r²SCAN+D3(BJ) gives Zn2Si2Se3Te3 [#8] (remark: doubtful: it includes the strain energy of another functional's geometry) an E_f of -0.2 eV atom⁻¹.